α-cristobalite SiO2(101) with 4.9 single silanols per nm², gain peak (mostly the C-C stretch of CH bonded to two C and Hf) in the infrared difference spectrum (after less before, reacting groups only, field normal to the surface, 20 cm-1 line width) of the step O-Hf(C5H5)2Cl* + H2O → O-Hf(C5H5)2(OH)* + HCl (earlier: HfCp2Cl2 binds at O-H and loses Cl as HCl), 1.6 nm² cell by r2SCAN+rVV10 (remark: such values missed their lab check in r2SCAN+rVV10; the product may have lower forms) → harmonic vibrational wavenumber ν̃ 1153 cm-1
dissociation of surface-bound SiI3OCH(CH2N(CH3)2)(CH3) into surface-bound 1-dimethylamino-2-propoxide (dmap) and SiI3 on Ni/Si-terminated NiSi(010) (axes b < a < c), dmap: 1-dimethylamino-2-propoxide by harmonic transition-state theory on r2SCAN+rVV10//rev-vdW-DF2 (remark: the same calculation in rev-vdW-DF2 missed its lab check on barriers; the surface itself rearranges; the path may rise further; it probably has a faster way to split; only an estimate, as no saddle converged) → log₁₀ of the forward rate constant k_f (s⁻¹) at 200 °C 9.7, log₁₀ of the forward rate constant k_f (s⁻¹) at 300 °C 10.3, log₁₀ of the forward rate constant k_f (s⁻¹) at 400 °C 10.7
a-In–Ga–Zn–O with cation ratio In:Ga:Zn = 2:1:3, O atom (bonded to 2 In and 2 Zn; 3.37 Å from the defect) at an O vacancy (charge 0; the missing O was bonded to 1 Ga and 2 Zn; nearest metals Ga at 1.4 Å, Zn at 1.5 Å, Zn at 2.1 Å, Zn at 3.1 Å and In at 3.5 Å) by HSE06 on r2SCAN geometries (remark: such values missed their lab check; a learned potential made the glass) → nuclear quadrupole coupling constant C_Q of ¹⁷O 2.00 MHz
TaSi2 (P6_222), C40 structure, in shear on (11-20) along [0001], other stresses relaxed by r2SCAN → relative change in shear-plane spacing at 1.4% shear strain 0.0 %, relative change in shear-plane spacing at 3.5% shear strain 0.1 %, relative change in shear-plane spacing at 7% shear strain 0.2 %, relative change in shear-plane spacing at 10.5% shear strain 0.4 %, relative change in shear-plane spacing at 14% shear strain 0.8 %, relative change in shear-plane spacing at 17.5% shear strain 1.2 %
Mo(110), with half a layer of O in threefold hollows (2×1), Cl atom (bonded to Ta, and to 2 Mo of the surface; one of 2 alike) of intact adsorbed TaCl5, coverage 0.89 per nm² by RPBE ΔSCF on r2SCAN+rVV10 geometries (remark: not checked against measurements; at best metastable, as a reacted form is lower) → ΔE_B(Cl 2p3/2) + Φ(adsorbate-free surface), relative to the average over 5 Cl bonded to Ta in gaseous TaCl5 -2.05 eV
AlSb, point defect Ar(i) by r2SCAN+rVV10 → QTAIM charge of the Ar atom with the defect in the 0 charge state -0.22 e
β-Si3N4(0001) with 6.0 × 10¹⁴ NH2/cm² and 6.0 × 10¹⁴ NH/cm², etch step (*N)ZrF3 + HF(g) + H2O(g) → *NH + H2O(g) + ZrF4(g) (HF breaking the last Zr-N back bond, with H2O as the proton's relay; once the site has reacted with 2 HF; Zr in place of the reacting Si atom; the site also has a dative bond to *NH2), 1.50 nm² cell by r2SCAN+rVV10 → change in outward dipole moment per cell after the reaction step and removal of any gaseous product, relative to the surface before the step 0.66 e Å
clean (111) surface of palladium, reacted Si2Cl6 (split into Cl3Si (on Pd), 2 × Cl (on Pd) and ClSi (on Pd)), coverage 0.95 per nm² by r2SCAN on r2SCAN+rVV10 geometries (remark: other products may be lower) → adsorbate-modified work function 5.59 eV
reaction Cu(P(CH3)3)(Cp)* → Cu(P(CH3)3)* + (Cp)* on Al-terminated θ-CuAl2(001) precovered with 6.0 C2H5 per nm², 1.83 nm² cell by rev-vdW-DF2 (remark: this method missed its lab check on clean surfaces' barriers; the surface itself rearranges; it may split as it lands; the saddle has no imaginary mode on a rigid slab; the layer rearranges into a higher form than its reference, and a lower one may exist; the search may have missed a lower arrangement of the layer; getting through the layer probably has a higher barrier) → activation barrier relative to the adsorbed reactant 2.10 eV
the aqueous cleavage of the Mo-O bond of MoO2(OH)-OMoO2OH (a cluster model of MoO3) by H3PO4, 1 further explicit water, etchant at 1 mol/L, an alternative to the lowest path found, a path on which the metal first binds the new group by PBE0-D3(BJ)/SMD//B3LYP-D4 (remark: this method missed its lab check; the metal has fewer neighbors than in many solids, so may react far more easily than its film; the metal may hold too few waters; ωB97M-V's barriers on metals are below measured ones; forms with a further bridge, which can be much lower, were left out) → Gibbs free energy of activation ΔG‡ at 25 °C for the greatest climb from the reactants or any previously reached minimum 24.0 kJ/mol
Si2N2O (Cmc21), C on N's site next to O on N's site, charge +1, spin 1/2, about C1 symmetry, nucleus: Si with 1 O at 1.61 Å, 2 N at 1.72 to 1.73 Å and 1 C at 1.81 Å, 1.81 Å from the atom with the most spin by r2SCAN on HSE06 geometries (remark: the isotropic part lacks core polarization) → ²⁹Si isotropic hf coupling (A_xx + A_yy + A_zz)/3 33.6 MHz, axial component b of the ²⁹Si hyperfine tensor (A∥ = a + 2b) -1.06 MHz
rutile (TiO2), nearest-neighbor Mg(Ti)–H(i) pair, charge 0, spin 1/2, about C1 symmetry, nucleus: Ti with 6 O at 1.84 to 2.09 Å, 2.09 Å from the atom with the most spin by r2SCAN on HSE06 geometries (remark: this charge is never the stable one; in a test radical the isotropic part was over 25% off the all-electron value) → isotropic HFCC of titanium-47 4.70 MHz, A_dip(⁴⁷Ti) (A∥ = A_iso + 2A_dip) -0.21 MHz